compound	functional	surface energy [J/m^2]
NbS3-HP(20-1) surface	r²SCAN+D4	0.28